LiAgSO4 (I-4), (100) surface, 7.6 Å film / DFT (PBEsol) / ionization energy: 6.62 eV
sodium mercury phosphide Na<sub>4</sub>HgP<sub>2</sub> (#166), (11-20) surface plane, 12.4 Å film / DFT (PBEsol) / ionization energy: 3.55 eV
copper zinc bromide Cu<sub>2</sub>ZnBr<sub>4</sub> (#121), (1 0 1) surface plane, 10.0 Å film / r2SCAN meta-GGA / ionization energy: 5.61 eV
BeCd<sub>2</sub>SeTe<sub>2</sub>(1 0 0) (#119), 10.6 Å film / rev-vdW-DF2 / ionization energy: 5.29 eV
MgHgS2 (Cm), (010) surface, 4.1 Å film / PBEsol+D3 / ionization energy: 6.19 eV
SrOs2O6 (P-31m), (10-11) surface, 6.8 Å film / vdW-DF3-opt2 / ionization energy: 4.25 eV
SrGaBi (Pnma), (010) surface, 9.7 Å film / PBEsol+D3(BJ) / ionization energy: 3.66 eV
MgZnTe2 (I-42d), (110) surface, 6.7 Å film / r2SCAN meta-GGA / ionization energy: 5.73 eV
CsRbPdSe2 (Imm2), (100) surface, 11.5 Å film / r2SCAN meta-GGA / ionization energy: 2.56 eV
Br<sub>2</sub>Cl<sub>2</sub>Cs<sub>2</sub>Pb(0 0 1) (#139), 8.9 Å film / HSE06 hybrid DFT / ionization energy: 5.51 eV
BeSeTe<sub>3</sub>Zn<sub>3</sub>(0 1 0) (#8), 10.3 Å film / HSE06 hybrid DFT / ionization energy: 5.84 eV
AcAt<sub>3</sub>, (0001) surface slab, about 12 Å thick, with I for the outermost At / DFT (PBEsol) / ionization energy: 5.53 eV